First-principles data

LiO6SbW in R3, rhombohedral was studied in r²SCAN, where its bulk modulus equals 124 GPa. AuBiCu2MgPd in Cm, monoclinic was studied in HSE06, intrinsic part, bands filled at 300 K, where its spin Hall conductivity in HSE06 equals 462 ħ/e S/cm and its spin Hall conductivity in HSE06 with the spin along its own flow equals 270 ħ/e S/cm. Within r2SCAN+rVV10, Li2O3Ta in Immm, orthorhombic is found to have a least plasma energy over polarisations of 0.89 eV, a ratio of the second-greatest to the greatest of the three principal plasma energies of 0.60, a share of sunlight that a flat surface absorbs of 54 %, a transmittance of daylight through a film 10 nm thick of 98 %, a plasmonic quality −ε1/ε2 at 633 nm of 0.17 and a reflectance at 633 nm of 35 %. CdPb2O in I4/mmm was studied in r2SCAN+rVV10, where its energy of formation equals -0.6 eV per atom. Within r²SCAN, Mg3Zn3Mn2Mo7ON14 in P3m1 is found to have a Young's modulus of 352 GPa. GePo in P213 (carriers: holes) was studied in HSE06 with spin-orbit coupling where it matters, at 300 K, where its density-of-states mass of the holes in HSE06 equals 0.71 mₑ. MgN4Ti2Zr in P4/mmm, tetragonal was studied in r²SCAN, where its net moment equals 0.0 μB per atom. Within r²SCAN, the (210) surface of B2 CoAl in Pm-3m is found to have a work function of 4.3 eV. Within Boltzmann equation in PET-MAD, on a structure that the potential relaxed and DFT didn't, Cu2S4SbTl in Ama2, orthorhombic (temperature: 300) is found to have a share of the lattice thermal conductivity that is tunnelling between modes at 300 K by the Boltzmann equation in a learned potential of 20.43 %, a share of the heat-carrying phonons' scattering that is by four-phonon collisions at 300 K by the Boltzmann equation in a learned potential of 15.3 %, a free path beyond which half of the heat is carried at 300 K by the Boltzmann equation in a learned potential of 23.7 nm, a lattice thermal conductivity along a at 300 K by the Boltzmann equation in a learned potential of 0.76 W/(m K), a lattice thermal conductivity along b at 300 K by the Boltzmann equation in a learned potential of 0.59 W/(m K) and a lattice thermal conductivity along c at 300 K by the Boltzmann equation in a learned potential of 0.61 W/(m K). CdDyGa in P63mc, hexagonal was studied in r²SCAN, where its phonon-limited resistivity at 300 K along the best direction in r2SCAN equals 17.25 μΩ cm, its ratio of the highest to the lowest resistivity by direction in r2SCAN equals 3.35, its phonon-limited resistivity at 77 K by Ziman's formula in r2SCAN equals 4.16 μΩ cm, its rise of the phonon-limited resistivity with temperature at 300 K in r2SCAN equals 0.351 % per K, its Drude lifetime of the electrons at 300 K in r2SCAN equals 43.7 fs and its plasma energy in r2SCAN equals 2.23 eV. Within r²SCAN, O3RbTa(12-32) surface in R3m, rhombohedral is found to have a surface energy of 0.8 J/m². Within r2SCAN+rVV10, ordered Cs2ZnSn0.5Ge0.5Te4 in P-1, triclinic is found to have a volume of 40 Å³ per atom. Within r2SCANh, F3NaOTi in Ama2, orthorhombic is found to have an electronic permittivity of 2.57, a lowest optical vibration at Γ of -38 cm⁻¹ and a highest vibration at Γ, with the longitudinal shift of 995 cm⁻¹. MgNbN2 in I41/amd was studied in r²SCAN, where its least plasma energy over polarisations equals 2.59 eV, its ratio of the second-greatest to the greatest of the three principal plasma energies equals 1, its share of sunlight that a flat surface absorbs equals 47 %, its transmittance of daylight through a film 10 nm thick equals 57 %, its plasmonic quality −ε1/ε2 at 633 nm equals 0.00 and its reflectance at 633 nm equals 52 %. O3RaTa in Pm-3m, cubic was studied in r²SCAN, where its density equals 10.68 g/cm³, its energy above competing phases equals 59 meV/atom, its cohesive energy equals 6.62 eV/atom and its states at Fermi level equals 0.24 per eV per atom. ordered K0.75Na0.25GaO2 in P21/c, monoclinic was studied in r²SCAN, where its computed band gap equals 3.8 eV. Within r²SCAN, CSc3Zn in Pm-3m, cubic is found to have a largest atomic moment of 0.15 μB, a magnetisation of 0.11 T, a size of the spin polarisation at Fermi level of 52 % and a lead of parallel spins over the best other order of 12 meV per magnetic atom. BiRh3Sn2(21-30) surface in P-62m, hexagonal was studied in r²SCAN, where its surface energy equals 1.4 J/m². ordered BeTe0.5Se0.5 in I-42d, tetragonal was studied in r²SCAN, where its computed band gap equals 2.6 eV. Within HSE, Be4O7Se in P63mc, hexagonal (temperature: 300) is found to have a lattice thermal conductivity in its best direction at 300 K by the Boltzmann equation in HSE06 of 59.45 W/(m K), a mean lattice thermal conductivity with one isotope of each element at 300 K by the Boltzmann equation in HSE06 of 58.82 W/(m K), a share of the heat-carrying phonons' scattering that is by four-phonon collisions at 300 K by the Boltzmann equation in HSE06 of 2.2 %, a free path beyond which half of the heat is carried at 300 K by the Boltzmann equation in HSE06 of 189.5 nm, a lattice thermal conductivity along a at 300 K by the Boltzmann equation in HSE06 of 59.45 W/(m K) and a lattice thermal conductivity along b at 300 K by the Boltzmann equation in HSE06 of 59.45 W/(m K). The (10-13) surface of Nb4CN3 in P3m1 was studied in GGA-PBEsol, where its surface energy equals 2.1 J/m². Within r²SCAN, Fe9Ga2Ge3Te8 in P-6m2, hexagonal (remark: the magnetic order is undecided) is found to have a net moment of 1.0 μB per atom. Within vdW-DF-cx, 1T-CS2Ta2 in P-3m1, trigonal is found to have a volume of 16 Å³ per atom. Within the Bethe-Salpeter equation for an X-ray absorption spectrum (on r2SCAN's bands), F4Ga2O in P-1, triclinic is found to have a cross-section at the first peak of the O K edge by the Bethe-Salpeter equation of 1.97 Mb. Ba2O8Sn3(110) surface in C2/m, monoclinic was studied in r²SCAN, where its surface energy equals 0.9 J/m². Within r²SCAN, BiCl6Sc in C2, monoclinic is found to have a shear modulus of 5 GPa and a Young's modulus of 12 GPa. Within r2SCAN+rVV10, ordered GeSe0.5S0.5 in Pmc21, orthorhombic (temperature: 300) is found to have a lattice thermal conductivity along c at 300 K by the Boltzmann equation in r2SCAN of 1.59 W/(m K). Th3PaC4 in Fmm2 was studied in r²SCAN, where its volume equals 19 Å³ per atom. Within r²SCAN, CN11O6Sc18 in Pmm2, orthorhombic is found to have a contrast of the reflectance between polarisations at 555 nm of 1 points. Within Boltzmann equation in r2SCAN, GeSr2 in Fm-3m, cubic (temperature: 600) is found to have a mean lattice thermal conductivity at 600 K by the Boltzmann equation in r2SCAN of 1.77 W/(m K), a lattice thermal conductivity in its worst direction at 600 K by the Boltzmann equation in r2SCAN of 1.77 W/(m K), a ratio of the best direction's lattice thermal conductivity to the worst's at 600 K by the Boltzmann equation in r2SCAN of 1.00, a mean width of the phonons, as a share of their frequency, at 600 K by the Boltzmann equation in r2SCAN of 6.40 % and a share of the lattice thermal conductivity that is tunnelling between modes at 600 K by the Boltzmann equation in r2SCAN of 8.00 %. Ba12Hf6Zr5TiO36 in C2/m was studied in r²SCAN, where its bulk modulus equals 168 GPa. spinel Co2O4Zn was studied in r2SCAN+U, where its net moment equals 0.0 μB per atom.